DFT results

Compound, Space group, System, Method, Remark, Result
Ga4AlAs5, R3m, "neutral Ga-on-Al antisite defect (Ga_Al), 40-atom supercell, referenced to the pure elements", AM05, doubtful: it includes the strain energy of another functional's geometry, defect formation energy 0.14 eV
Sc3LaN, Pm-3m, -, DFT (LDA), -, density of states within about 0.4 eV of the Fermi level 1.098 states/eV per atom
AlBN2, P3m1, "neutral N vacancy (V_N) (next to 1 Al and 3 B), 36-atom supercell, referenced to the pure elements", MACE-MPA-0 (machine-learned potential), -, defect formation energy 3.79 eV
PbSiC2, P3m1, "substitutional Al impurity at the Si site (Al_Si) (site 2 of 3), 1 out of 9", DFT-PBEsol, -, substitution energy 0.17 eV